Computed values

r2SCAN+rVV10 predicts that Zr2Sb2S7 (C2/m, #12) has a net magnetic moment μ of 0.00 μB/atom.

r2SCAN+rVV10 gives PbFCl-type CaHCl (P4/nmm) a net magnetic moment μ of 0.00 μB/atom.

r2SCAN+rVV10 gives KPt4Ga4 (I4/m, #87) a net magnetic moment μ of 0.00 μB/atom.

r²SCAN predicts that orthorhombic Cs2MoO4 has a net magnetic moment μ of 0.00 μB/atom.

r2SCAN+rVV10 gives NiAs-type NiPo a net magnetic moment μ of 0.00 μB/atom.

r²SCAN gives ErNi2P2 (I4/mmm) (remark: 4f moments left out) a net magnetic moment μ of 0.00 μB/atom.

r2SCAN+rVV10 predicts that Re3Se4Cl (P-1, #2) has a net magnetic moment μ of 0.00 μB/atom.

r²SCAN gives EuRh3B (Pm-3m, #221) a net magnetic moment μ of 1.11 μB/atom.

rev-vdW-DF2 predicts that CaPb2O2Br2 (C2/m) has a net magnetic moment μ of 0.00 μB/atom.

r²SCAN predicts that KCdPO4 (Cc) has a net magnetic moment μ of 0.00 μB/atom.

r2SCAN+rVV10 gives Na2PtGa (F-43m, #216) a net magnetic moment μ of 0.00 μB/atom.

r²SCAN predicts that UCo2GeSi (I4mm, #107) has a net magnetic moment μ of 0.06 μB/atom.